Calculated properties

formula; symmetry; system; method; remark; result
AlGaCo4Ti2; P4/mmm; P4/mmm ordering, 100% unlike pairs; MS-B86bl; -; "density of states within about 0.4 eV of the Fermi level 0.364 states/eV per atom; spin polarisation near the Fermi level 87.25 %; largest spin moment on one atom 0.742 μB"
AlGaPAs; Pmm2; -; DFT-HSE06; -; energy of formation -0.58 eV per atom
Ga3In5As8; Pmm2; Pmm2 ordering, 54% unlike pairs; DFT-r2SCAN; -; "density 5.464 g/cm³; mean distance to the nearest neighbour 2.533 Å; lattice constant a 4.198 Å; lattice constant b 8.401 Å; lattice constant c 11.91 Å"
BiCd2AcO6; R3; R3 ordering, 62% unlike pairs; MACE-MPA-0 (machine-learned potential); -; energy relative to the R3 order with 71% unlike pairs 7.367 meV/atom
ZnCo2Sc3; P4/mmm; -; DFT-r2SCAN; "not the ground state; doubtful"; "density of states within about 0.2 eV of the Fermi level 0.540 states/eV per atom; shear modulus (Hill average) 55.90 GPa; Young's modulus (Hill average) 143.1 GPa; elastic constant C11 182.7 GPa; elastic constant C12 74.34 GPa; elastic constant C13 76.36 GPa"
SrCd2Hg6; Immm; -; DFT-HSE06; -; density of states within about 0.2 eV of the Fermi level 0.308 states/eV per atom
HfPbSiO5; C2/c; (100)-plane biaxial strain: -1.5%; DFT-r2SCAN; -; "longest distance from O to its first shell of neighbours 1.973 Å; strain normal to the (100) plane 0.632 %"
Al2Li2GeO6; C2/m; -; DFT-r2SCAN; -; mean electron mass 0.55 electron masses